Simulation summary

the reaction CH2C(CH)N* → CH2CCH* + N* on Al/Cu-terminated θ-CuAl2(101) | RPBE//rev-vdW-DF2 (remark: not checked against measurements; the surface itself rearranges) | reaction energy (each species adsorbed separately) -0.10 eV
amorphous Ga-Zn oxide (Ga:Zn = 2:1), Zn atom (bonded to 4 O at 1.92 to 2.24 Å), defect-free, quenched sample 5 | r2SCAN (remark: such values missed their lab check; a learned potential made the glass) | quadrupole coupling C_Q of ⁶⁷Zn 38.4 MHz | field-gradient asymmetry η 0.50
m-HfO2, sulfur-copper pair (S_O–Cu_i), charge +2, spin 1/2, on the O site with 3 Hf at a mean 2.08 Å, about C1 symmetry, nucleus: Cu with 3 O at 1.91 to 1.95 Å, 1 S at 2.25 Å and 2 Hf at 2.60 to 2.61 Å, part of the defect and with the most spin | r2SCAN on HSE06 geometries (remark: not checked against measurements) | quadrupole coupling eQVzz/h of ⁶³Cu 8.85 MHz
a-In-Zn-O (cation ratio In:Zn = 1:2), O atom (bonded to 1 In and 3 Zn; 2.73 Å from the defect) at interstitial H (charge -1; as H on metal; nearest metals Zn at 1.9 Å, In at 1.9 Å, Zn at 1.9 Å, Zn at 3.2 Å and Zn at 3.2 Å) | HSE06 on r2SCAN geometries (remark: such values missed their lab check; a learned potential made the glass; usually not the lowest form at this charge; includes a lasting rearrangement of the glass) | quadrupole coupling C_Q of ¹⁷O 3.99 MHz
Si(100)-(2×1):H with H–Si–Si–H dimers, Mo atom (bonded to O and 4 Cl) of intact adsorbed MoOCl4, coverage 0.85 per nm² | HSE06 ΔSCF on r2SCAN+rVV10 geometries (remark: its lab check passed, but had no case like this; partly dissociated, with a bond stretched by over 18%; its calibration, in a metal, may not carry over; at best metastable, as a reacted form is lower; a bond of the surface opens; less sure, as electrons probably drifted into a level that the hole pulls down; about the mean of a spin-split line; functionals disagree widely; less sure for a transition metal in a compound) | core-level Mo 3d5/2 binding energy (from the vacuum level of the adsorbate-free surface, calibrated to one measured line) 235.79 eV
MoN in Pnma, substitutional indium impurity at the molybdenum site (InMo), rich limits set by the pure elements or spontaneous vacancies, ignoring other compounds | RPBE on r2SCAN geometries (remark: not checked against measurements; the perfect host can distort, which makes this less sure) | solution energy (Mo-rich, In from bulk In) 3.34 eV | solution energy (N-rich, In from bulk In) 2.90 eV
monoclinic Ga2O3, nitrogen-zinc pair (NO–ZnGa), charge +2, spin 1, on the Ga site with 4 O at a mean 1.84 Å and the O site with 3 Ga at a mean 1.91 Å, about C1 symmetry, nucleus: Ga with 4 O at 1.78 to 2.05 Å, 2.77 Å from the atom with the most spin | HSE06 (remark: the ground state is unsure; the isotropic part lacks core polarization) | isotropic ⁶⁹Ga hyperfine coupling a 33.7 MHz | axial ⁶⁹Ga hyperfine coupling b (A∥ = a + 2b) 5.60 MHz
amorphous Ga-Zn oxide (Ga:Zn = 1:2), H atom (of a hydroxyl; nearest O at 0.999 and 1.72 Å; its O has Ga at 1.89 Å (which has 4 O), Zn at 2.03 Å (4 O)) at interstitial H (charge +1; as a hydroxyl; nearest metals Ga at 2.4 Å, Zn at 2.4 Å, Zn at 2.5 Å, Zn at 2.9 Å and Zn at 3.0 Å) | HSE06 on r2SCAN geometries (remark: such values missed their lab check, which had only other elements; a learned potential made the glass; includes a lasting rearrangement of the glass) | quadrupole coupling C_Q of ²H 0.197 MHz | field-gradient asymmetry η 0.12
α-cristobalite SiO2(101) with 4.9 single silanols per nm², reaction O-ZnMe* + H → O-Zn* + CH4 (ligand's removal by a hydrogen atom; following O-H* + ZnMe2 → O-ZnMe* + CH4; the grafted Zn is bonded to one O of the surface), 1.63 nm² cell | transition-state theory on r2SCAN+rVV10 (remark: not checked against measurements) | log10 of the rate of crossing the barrier in s⁻¹ (from the gas at 1 Torr, per free site, 100 °C) -0.6 | log10 of the rate of crossing the barrier in s⁻¹ (from the gas at 1 Torr, per free site, 200 °C) 0.6 | log10 of the rate of crossing the barrier in s⁻¹ (from the gas at 1 Torr, per free site, 300 °C) 1.4 | log10 of the rate of crossing the barrier in s⁻¹ (from the gas at 1 Torr, per free site, 400 °C) 1.9
Mo3Al in Pm-3n, Na on Al's site, rich limits set by the pure elements or spontaneous vacancies, ignoring other compounds | RPBE on r2SCAN geometries (remark: not checked against measurements) | solution energy (Mo-rich, Na from bulk Na) 3.67 eV | solution energy (Al-rich, Na from bulk Na) 4.59 eV
gaseous SiFBrI, name: bromofluoroiodosilyl radical | binary-encounter-Bethe (BEB) theory on G0W0 levels//ωB97X-D3(BJ) (remark: not checked against measurements) | electron energy at the peak of the ionization cross section 63 eV
amorphous ZrO2, reaction Zr-O + HBr → Zr-Br + H-O of one molecule with one Zr-O bond, at one 1.96 Å bond picked for a low transition state, with the attacked Zr bonded to 6 O, and the leaving O to 2 Zr at an angle of 146° to the bond | PBE0-D3(BJ) on r2SCAN+rVV10 geometries (remark: barely checked against measurements; a learned potential made the glass; other bonds change too; probably about 0.2 eV too low, to judge by coupled cluster on molecules; the search is unsure in glasses with a metal; next to no barrier is left with zero-point energy) | activation barrier (from the molecule's lowest state beside the bond) 0.07 eV
unfunctionalized GaN(10-10), ordered monolayer of the alcohol C4H10O (R-OH → RO* + H*, R = butyl, H* on a surface anion), 4.06 molecules per nm², 2 per cell | rev-vdW-DF2 | number of gauche bonds in the tails 0 per cell | mean number of bonds to the surface 1 per molecule | mean bond length from the molecule's O to the surface's Ga 1.85 Å
(10-11) surface of hexagonal (P-3m1) La2O3, bare, lowest termination found | r2SCAN+rVV10 (remark: not checked against measurements) | surface energy 1.50 J/m²
the aqueous cleavage of the Si-Ge bond of Si(OH)3-Ge(GeH3)3 (a cluster model of SiGe) by water, 3 further explicit waters, in pure water, an alternative to the lowest path found, associative path | r2SCAN-D4/SMD//B3LYP-D4 (remark: this method missed its lab check; ωB97M-V's barriers for Ge and SiGe are far above those from measured etch rates) | Gibbs energy barrier at 25 °C (largest rise from the reactants or any minimum reached first) 59.9 kJ/mol
Al3Nb in I4/mmm, D022 structure, under a constant hydrostatic pressure of 4 GPa, in tension along [001], other stresses relaxed, stress and strain counted from the hydrostatic state | r2SCAN | true tensile stress (at 1% tensile strain) 2.96 GPa | true tensile stress (at 2.5% tensile strain) 7.20 GPa | true tensile stress (at 5% tensile strain) 13.7 GPa | true tensile stress (at 7.5% tensile strain) 19.4 GPa | true tensile stress (at 10% tensile strain) 24.3 GPa | true tensile stress (at 12.5% tensile strain) 28.3 GPa
rutile SnO2 in P4_2/mnm, migration of the antimony interstitial, path: the lowest for long-range travel along one line, charge +3 | r2SCAN (remark: not checked against measurements) | lowest principal value of the saddle's elastic dipole less the ground state's orientation average (positive if it expands the crystal) -22.7 eV | middle principal value of the saddle's elastic dipole less the ground state's orientation average (positive if it expands the crystal) 8.2 eV | highest principal value of the saddle's elastic dipole less the ground state's orientation average (positive if it expands the crystal) 11.9 eV
reaction Ru(EtCp)2* + O* → Ru(EtCp)* + cyclo[C(CH2CH3)CHCH(O)CHCH]* on Ru(10-11) | harmonic transition-state theory on rev-vdW-DF2 (remark: this method missed its lab check on barriers; only an estimate, as no saddle converged) | log10 of the forward rate constant in s⁻¹ (200 °C, per site at unit coverages) -5.0 | log10 of the forward rate constant in s⁻¹ (300 °C, per site at unit coverages) -1.7 | log10 of the forward rate constant in s⁻¹ (400 °C, per site at unit coverages) 0.6 | log10 of the backward rate constant in s⁻¹ (300 °C, per site at unit coverages) -16.6
a-In-Zn-O (cation ratio In:Zn = 2:1), In atom (bonded to 4 O and 1 H; to 5 O without the defect; 2.21 Å from the defect) at an O vacancy holding one H (charge +1; as H on metal; the missing O was bonded to 4 In and 1 Zn; nearest metals Zn at 2.1 Å, In at 2.3 Å, In at 2.3 Å, In at 2.5 Å and In at 2.7 Å) | LAK on r2SCAN geometries (remark: such values missed their lab check, which had only other elements; a learned potential made the glass) | quadrupole coupling C_Q of ¹¹⁵In 181 MHz
non-crystalline In–Ga–Zn oxide with [In]:[Ga]:[Zn] = 3:1:1, Ga atom (bonded to 6 O; 3.08 Å from the defect) at interstitial H (charge -1; as a hydroxyl; nearest metals Ga at 2.5 Å, In at 2.7 Å, Ga at 2.7 Å, In at 2.9 Å and Ga at 3.1 Å) | HSE06 on r2SCAN geometries (remark: such values missed their lab check; a learned potential made the glass; it may ionize in a larger cell; metals trap two of the electrons, and in HSE06 such forms are almost never as stable as charge +1; includes a lasting rearrangement of the glass) | quadrupole coupling C_Q of ⁷¹Ga 10.2 MHz
BH3* → BH2* + H* on Ir(211) precovered with 3.7 B/nm², 1.09 nm² cell | harmonic transition-state theory on rev-vdW-DF2 (remark: this method missed its lab check on clean surfaces' barriers; a bond is so stretched that an adsorbate may be little more than its pieces; an adsorbed state may be short-lived; no saddle was found on the path) | log10 of the forward rate constant in s⁻¹ (200 °C) 10.1 | log10 of the forward rate constant in s⁻¹ (300 °C) 10.6 | log10 of the forward rate constant in s⁻¹ (400 °C) 11.0
an O vacancy with added H near the interface of monoclinic HfO2(001) on amorphous SiO2, 0.8 Å into the monoclinic HfO2 from interface 2 | HISS (remark: one site in one model; the same calculation in HSE06 missed its lab check) | transition level above valence band of monoclinic HfO2 (+1/0) 5.57 eV
non-crystalline In–Ga–Zn oxide with [In]:[Ga]:[Zn] = 1:3:6, O atom (bonded to 1 Ga and 2 Zn; 3.01 Å from the defect) (the lower in coupling of 2 such) at an O vacancy holding one H (charge -1; as H on metal; the missing O was bonded to 1 Ga and 2 Zn; nearest metals Ga at 1.8 Å, Zn at 1.9 Å, Zn at 2.5 Å, Ga at 2.9 Å and Zn at 3.4 Å) | LAK on r2SCAN geometries (remark: such values missed their lab check; a learned potential made the glass; it may ionize in a larger cell; metals trap two of the electrons, and in HSE06 such forms are almost never as stable as charge +1) | quadrupole coupling C_Q of ¹⁷O -3.65 MHz
single In adatom on fully H-passivated 4H-SiC(0001), one H on every outermost Si atom | PBEsol (remark: the same calculation in r2SCAN+rVV10 missed its lab check on metal adatoms) | adsorption energy from the free atom (negative if bound) -0.491 eV